{"compound": "HMnO₅Sc₂", "space_group": "P1, no. 1", "method": "r²SCAN+rVV10", "resultant moment per magnetic site with spin orientations relaxed [Bohr magnetons]": 0.00}
{"compound": "double perovskite Ba₂CaIrO₆", "method": "r²SCAN", "resultant moment per magnetic site with spin orientations relaxed [Bohr magnetons]": 0.00}
{"compound": "Li2CuFeRh4O9", "space_group": "P-6m2", "method": "r²SCAN+U", "resultant moment per magnetic site with spin orientations relaxed [Bohr magnetons]": 0.00}
{"compound": "Fe₄I₆S", "space_group": "C2, no. 5", "method": "r²SCAN+U+rVV10", "resultant moment per magnetic site with spin orientations relaxed [Bohr magnetons]": 0.00}
{"compound": "Cu₂FeLaMnO₁₂Tc₃", "space_group": "P1, no. 1", "method": "r²SCAN+U+rVV10", "resultant moment per magnetic site with spin orientations relaxed [Bohr magnetons]": 0.00}
{"compound": "Cu₃Ga₂MnO₉Rh₂", "space_group": "P6̄m2, no. 187", "method": "r²SCAN+U", "resultant moment per magnetic site with spin orientations relaxed [Bohr magnetons]": 0.00}
{"compound": "Cu₃O₄Sr", "space_group": "Pm3̄n, no. 223", "method": "r²SCAN+U", "resultant moment per magnetic site with spin orientations relaxed [Bohr magnetons]": 0.00}
{"compound": "Mn3B7O13I", "space_group": "F-43c", "method": "r²SCAN+U", "resultant moment per magnetic site with spin orientations relaxed [Bohr magnetons]": 0.00}